First-principles data

compound  space group  case  functional  result
PdP₂O₇  P2₁/c  -  r2SCAN  averaged Pd self-IFC 621 N/m; averaged P self-IFC 920 N/m; averaged O self-IFC 367 N/m
BaAs₂P  C2/m  evaluated at temperature T = 600 K  r²SCAN+rVV10  ω at 50% κph accumulation (100 nm grains) 45 cm-1; ω at 90% κph accumulation (100 nm grains) 97 cm-1
SrMg₂Sb₂  P-3m1  evaluated at temperature T = 600 K  r²SCAN+rVV10  lattice thermal conductivity (κl) along [100] 3.7 W/m-K; b-direction phonon thermal conductivity kph 3.7 W/m-K; lattice thermal conductivity along the c axis 3.6 W/m-K
ThHg₂  P6₃/mmc  -  PBEsol+SOC  Drude plasma frequency in the a direction 2.1 eV; c-axis plasma frequency 1.7 eV